First-principles data

Compound & Symmetry & System & Theory & Remark & Result \\
\hline
HfFe4Al & F-43m, no. 216 & W incorporated on the Hf sublattice, 1/4 substitution & PBEsol+DMFT & - & highest long-lived on-site d-electron moment in the paramagnetic (PM) phase 1.102 Bohr magnetons; max. d-shell μ_inst 2.051 Bohr magnetons \\
SmMnSi & P4/nmm & - & PBEsol+DMFT & - & highest long-lived on-site d-electron moment in the paramagnetic (PM) phase 1.887 Bohr magnetons; max. d-shell μ_inst 2.604 Bohr magnetons \\
C40 chromium disilicide & - & Mn incorporated on the Si sublattice, 1/18 substitution & PBEsol+DMFT & - & highest long-lived on-site d-electron moment in the paramagnetic (PM) phase 3.555 Bohr magnetons; max. d-shell μ_inst 3.763 Bohr magnetons \\
MoMnF5 & C2/c & - & PBEsol+DMFT & - & highest long-lived on-site d-electron moment in the paramagnetic (PM) phase 4.911 Bohr magnetons; max. d-shell μ_inst 4.920 Bohr magnetons \\
Y2Co2Zn & P4/mbm, no. 127 & - & PBEsol+DMFT & - & highest long-lived on-site d-electron moment in the paramagnetic (PM) phase 0.257 Bohr magnetons; max. d-shell μ_inst 1.419 Bohr magnetons \\
MgCoNi2N & P4/mmm, no. 123 & - & PBEsol+DMFT & - & highest long-lived on-site d-electron moment in the paramagnetic (PM) phase 0.842 Bohr magnetons; max. d-shell μ_inst 1.529 Bohr magnetons; quasi-particle mass in units of the bare band mass 2.563 \\
NaMoCl6 & R-3 & neutral Na-on-Mo antisite, 32-atom cell & PBEsol+DMFT & - & highest long-lived on-site d-electron moment in the paramagnetic (PM) phase 0.152 Bohr magnetons; max. d-shell μ_inst 1.736 Bohr magnetons \\
Ta6CoC3S6 & C2/m, no. 12 & neutral vacant C site (site 1 of 2), cell size N_atoms = 32 & PBEsol+DMFT & - & highest long-lived on-site d-electron moment in the paramagnetic (PM) phase 1.449 Bohr magnetons; max. d-shell μ_inst 1.774 Bohr magnetons \\
LaCrCl5F & I4mm, no. 107 & - & PBEsol+DMFT & - & highest long-lived on-site d-electron moment in the paramagnetic (PM) phase 3.006 Bohr magnetons; max. d-shell μ_inst 3.153 Bohr magnetons \\
Ti2IrRhCo2Al2 & P-4m2, no. 115 & - & PBEsol+DMFT & - & highest long-lived on-site d-electron moment in the paramagnetic (PM) phase 0.674 Bohr magnetons; max. d-shell μ_inst 1.551 Bohr magnetons \\
Ti6Ru4CuRh & I4/mmm, no. 139 & - & PBEsol+DMFT & - & highest long-lived on-site d-electron moment in the paramagnetic (PM) phase 0.108 Bohr magnetons; max. d-shell μ_inst 1.591 Bohr magnetons; quasi-particle mass in units of the bare band mass 1.142 \\
Ca5CoO6 & C2/m & neutral Ca interstitial, 36-atom cell & PBEsol+DMFT & - & highest long-lived on-site d-electron moment in the paramagnetic (PM) phase 2.917 Bohr magnetons; max. d-shell μ_inst 2.934 Bohr magnetons \\
ReB2-type RuB2 & P63/mmc & - & PBEsol+DMFT & - & highest long-lived on-site d-electron moment in the paramagnetic (PM) phase 0.105 Bohr magnetons; max. d-shell μ_inst 1.528 Bohr magnetons; quasi-particle mass in units of the bare band mass 1.111 \\
BaH2Ni3V2O10 & R-3m, no. 166 & - & PBEsol+DMFT & not the ground state & highest long-lived on-site d-electron moment in the paramagnetic (PM) phase 1.828 Bohr magnetons; max. d-shell μ_inst 1.876 Bohr magnetons \\
Ru2BiO6 & P-31m, no. 162 & - & PBEsol+DMFT & - & highest long-lived on-site d-electron moment in the paramagnetic (PM) phase 1.499 Bohr magnetons; max. d-shell μ_inst 2.059 Bohr magnetons \\
RhPt4Al5 & P4/m, no. 83 & - & PBEsol+DMFT & - & highest long-lived on-site d-electron moment in the paramagnetic (PM) phase 0.062 Bohr magnetons; max. d-shell μ_inst 1.109 Bohr magnetons; quasi-particle mass in units of the bare band mass 1.026 \\
Ba2TiNbO6 & Fm-3m, no. 225 & Cd incorporated on the Ti sublattice, 1/4 substitution & PBEsol+DMFT & - & highest long-lived on-site d-electron moment in the paramagnetic (PM) phase 0.134 Bohr magnetons; max. d-shell μ_inst 1.419 Bohr magnetons \\
Sr2MnReSi2 & P-4m2, no. 115 & - & PBEsol+DMFT & - & highest long-lived on-site d-electron moment in the paramagnetic (PM) phase 2.812 Bohr magnetons; max. d-shell μ_inst 3.124 Bohr magnetons \\
MnFeCo2 & P4/mmm, no. 123 & - & PBEsol+DMFT & - & highest long-lived on-site d-electron moment in the paramagnetic (PM) phase 3.325 Bohr magnetons; max. d-shell μ_inst 3.534 Bohr magnetons \\
α-iron & - & (110) surface, thickness t = 5.9 Å & PBEsol+DMFT & - & highest long-lived on-site d-electron moment in the paramagnetic (PM) phase 2.137 Bohr magnetons; max. d-shell μ_inst 2.545 Bohr magnetons \\
RhNiCuZn & F-43m, no. 216 & - & PBEsol+DMFT & - & highest long-lived on-site d-electron moment in the paramagnetic (PM) phase 0.322 Bohr magnetons; max. d-shell μ_inst 1.077 Bohr magnetons; quasi-particle mass in units of the bare band mass 1.671 \\
Nb2MoVS8 & P-6m2, no. 187 & Sb incorporated on the S sublattice (site 1 of 4), 3.12% Sb doping & PBEsol+DMFT & - & highest long-lived on-site d-electron moment in the paramagnetic (PM) phase 0.544 Bohr magnetons; max. d-shell μ_inst 1.829 Bohr magnetons \\
LaRhSn & P31m, no. 157 & Bi incorporated on the Sn sublattice, 1/9 substitution & PBEsol+DMFT & - & highest long-lived on-site d-electron moment in the paramagnetic (PM) phase 0.056 Bohr magnetons; max. d-shell μ_inst 1.179 Bohr magnetons \\
Ru2ZnAl3 & P4/mmm, no. 123 & - & PBEsol+DMFT & - & highest long-lived on-site d-electron moment in the paramagnetic (PM) phase 0.000 Bohr magnetons; max. d-shell μ_inst 1.357 Bohr magnetons \\
ScRhPtZn & F-43m, no. 216 & - & PBEsol+DMFT & - & highest long-lived on-site d-electron moment in the paramagnetic (PM) phase 0.057 Bohr magnetons; max. d-shell μ_inst 1.122 Bohr magnetons \\
LaCo4Al & P-6m2 & - & PBEsol+DMFT & - & highest long-lived on-site d-electron moment in the paramagnetic (PM) phase 0.905 Bohr magnetons; max. d-shell μ_inst 1.647 Bohr magnetons \\
β-Al2TiO5 & Cmcm & Cr substituting for Al, 25% Cr & PBEsol+DMFT & - & highest long-lived on-site d-electron moment in the paramagnetic (PM) phase 2.876 Bohr magnetons; max. d-shell μ_inst 3.035 Bohr magnetons \\
Fe4Ge & - & (110) surface slab, ≈9 Å thick, Fe → Co substitution at the outermost Fe sites & PBEsol+DMFT & - & highest long-lived on-site d-electron moment in the paramagnetic (PM) phase 2.163 Bohr magnetons; max. d-shell μ_inst 2.525 Bohr magnetons \\
Sr2MnS2F2 & P-4m2, no. 115 & - & PBEsol+DMFT & - & highest long-lived on-site d-electron moment in the paramagnetic (PM) phase 4.697 Bohr magnetons; max. d-shell μ_inst 4.730 Bohr magnetons \\
CrRh & P4/mmm, no. 123 & (110) surface, thickness t = 7.4 Å & PBEsol+DMFT & doubtful: the result may owe much to the strain of another method's geometry & highest long-lived on-site d-electron moment in the paramagnetic (PM) phase 4.211 Bohr magnetons; max. d-shell μ_inst 4.324 Bohr magnetons \\
CaIrO3-type magnesium metasilicate & - & Ni incorporated on the Mg sublattice, 1/10 substitution & PBEsol+DMFT & - & highest long-lived on-site d-electron moment in the paramagnetic (PM) phase 1.873 Bohr magnetons; max. d-shell μ_inst 1.906 Bohr magnetons \\
IrPt4Ni5 & P4/mmm, no. 123 & Pd incorporated on the Pt sublattice (site 2 of 2), 12.5% Pd doping & PBEsol+DMFT & - & highest long-lived on-site d-electron moment in the paramagnetic (PM) phase 0.337 Bohr magnetons; max. d-shell μ_inst 1.075 Bohr magnetons \\